Calculated properties

r²SCAN gives a neutral missing bismuth atom in Na2BiSbTe4 (space group P2/m, #10) (32-atom cell, from the pure elements) a defect formation energy of 3.15 eV. PBEsol gives TaNbWMo (space group P4mm, #99) a ΔH_f of -0.12 eV atom⁻¹. r2SCAN+SOC gives an aluminum-on-arsenic substitution in Ta5As2P3 (space group P-6m2, #187) (1 in 6) (remark: doubtful: it includes the strain energy of another functional's geometry) an energy of substitution of 2.87 eV. PET-OMat-S (machine-learned potential) gives the (100) surface of NbAs2 (space group C2/m) (8.1 Å film) a γ_surf of 1.14 J m-2. PBEsol predicts that a carbon-on-nitrogen substitution (site 8 of 8) in Hf2Zr5TaN8 (space group P1, #1) (1 in 16) has an energy of substitution of 2.13 eV. r2SCAN+D3(BJ)-ATM gives a zinc-on-aluminum substitution in Cu2GaAlSe4 (space group I-42m, #121) (1 in 5) an energy of substitution of 0.76 eV. r²SCAN gives the (110) facet of V8Al (space group I4/mmm, #139) (6.3 Å film) a γ_surf of 2.97 J m-2. HSEsol predicts that the (100) surface of Cs3H2F (space group I4/mmm) (4.3 Å film) (remark: doubtful: it includes the strain energy of another functional's geometry) has a γ_surf of 0.18 J m-2. r²SCAN predicts that MgCdZn6S8 (space group P-42m, #111) has a unit-cell edge length a of 5.484 Å and a cell length c of 10.97 Å. SG4 gives the (10-10) facet of Y2Rh3Si (space group P6_3/mmc, #194) (14.2 Å film) a work function φ of 3.11 eV. r²SCAN gives Cd substituting for Tl in a sheet of CaTlI3 (1 in 6) a total spin moment m_s of the cell of 1 Bohr magnetons and a maximum spin magnetic moment on a single atom of 0.427 Bohr magnetons. vdW-DF-cx predicts that the (010) facet of InAuNiSn (space group C2/m, #12) (10.3 Å film) (remark: doubtful: it includes the strain energy of another functional's geometry) has a γ_surf of 1.27 J m-2.